isolated system of one neutral germanium atom and one neutral tantalum atom, lowest electronic state found, head-on collision, by centre-of-mass energy by scalar-relativistic PBE0 (remark: not checked against measurements; lacks spin-orbit coupling, which matters here) -> distance of closest approach (at 1 eV) 1.854 Å, distance of closest approach (at 3 eV) 1.774 Å, distance of closest approach (at 10 eV) 1.607 Å, distance of closest approach (at 30 eV) 1.389 Å, distance of closest approach (at 100 eV) 1.123 Å
e + CHFBr₂ → H + CFBr₂+ + 2e (dissociative ionization, gas phase) by ωB97M-V//ωB97X-D3(BJ) -> thermochemical threshold energy at 0 K 12.04 eV